Computed values

According to DFT (r2SCAN), a V3K3O8(0001) slab (P-3m1, trigonal) (remark: may be polar) has a surface energy of 0.55 J/m2.
According to DFT (r2SCAN), a Hf4AlN3(10-13) slab (P63/mmc, hexagonal) has a surface energy of 2.18 J/m2.
At the DFT (r2SCAN) level, a Zn11Ca(100) slab (I41/amd, tetragonal) shows a surface energy of 1.17 J/m2.
According to DFT (r2SCAN), the (12-32) surface of Sr4RuO6 (R-3c) has a surface energy of 1.11 J/m2.
At the r2SCAN+rVV10 level, the (100) surface of Ag2ZnSnTe4 (I-4) (remark: perhaps lowered by a distortion) shows a surface energy of 0.53 J/m2.
According to DFT (r2SCAN), a Mg2Ge2SbP3(201) slab (C2, monoclinic) has a surface energy of 0.68 J/m2.
At the DFT (r2SCAN) level, the (001) surface of YAuIn2 (I4/mmm) shows a surface energy of 0.88 J/m2.
At the DFT (r2SCAN) level, an AlGd3O(210) slab (P4/mbm, tetragonal) shows a surface energy of 1.05 J/m2.
At the r2SCAN+rVV10 level, a Cd2MgTe3(310) slab (Imm2, orthorhombic) shows a surface energy of 0.49 J/m2.
According to DFT (r2SCAN), a CoNb2(310) slab (I4/mcm, tetragonal) (no spin) has a surface energy of 2.76 J/m2.
According to DFT (r2SCAN), a Ga2Zr2Sc(221) slab (P4/mbm, tetragonal) has a surface energy of 1.83 J/m2.
According to r2SCAN+rVV10, a BeCs2O2(001) slab (P21/c, monoclinic) has a surface energy of 0.30 J/m2.
According to r2SCAN+rVV10, the (01-12) surface of Ti2Nb3Mo4 (P-3m1) has a surface energy of 3.00 J/m2.
At the DFT (r2SCAN) level, a Zr4SiC3(10-10) slab (P63/mmc, hexagonal) shows a surface energy of 1.90 J/m2.
At the r2SCAN+rVV10 level, an InSr2Ge(20-1) slab (P21/m, monoclinic) shows a surface energy of 0.69 J/m2.
At the DFT-PBEsol level, a Hf3YN4(100) slab (Cmmm, orthorhombic) shows a surface energy of 1.56 J/m2.